Formula; Symmetry; Theory; Result
orthorhombic Sr₃Ag₄Ga₄; Immm, #71; LDA; "density 6.57 g/cm3; energy above the convex hull of competing phases 22 meV atom⁻¹; electronic density of states at the Fermi level N(E_F) 0.55 per eV per atom"
monoclinic SrPrCuGaO₅; Cc, #9; r²SCAN; "density 6.05 g/cm3; energy above the convex hull of competing phases 3 meV atom⁻¹"
cubic RaSiO₃; Pm3̄m, #221; r²SCAN; "density 8.61 g/cm3; energy above the convex hull of competing phases 709 meV atom⁻¹; cohesion energy 5.37 eV atom⁻¹"
monoclinic NbSb₃O₈; Pc, #7; r2SCAN+rVV10; "density 6.17 g/cm3; energy above the convex hull of competing phases 5 meV atom⁻¹; cohesion energy 5.08 eV atom⁻¹"
YIr2Ga2; P4/nmm; r²SCAN; "density 11.34 g/cm3; energy above the convex hull of competing phases 6 meV atom⁻¹; cohesion energy 5.61 eV atom⁻¹; electronic density of states at the Fermi level N(E_F) 0.41 per eV per atom"
orthorhombic ZnSnAsP; I2₁2₁2₁, #24; r2SCAN+rVV10; "density 5.10 g/cm3; energy above the convex hull of competing phases 5 meV atom⁻¹; cohesion energy 3.19 eV atom⁻¹"
rhombohedral BiSc₃(BO₃)₄; R32, #155; r²SCAN; "density 4.37 g/cm3; energy above the convex hull of competing phases 0 meV atom⁻¹; cohesion energy 6.61 eV atom⁻¹"
monoclinic Pt₅Ge; C2/m, #12; r²SCAN; "density 18.92 g/cm3; energy above the convex hull of competing phases 17 meV atom⁻¹; cohesion energy 5.56 eV atom⁻¹; electronic density of states at the Fermi level N(E_F) 0.66 per eV per atom"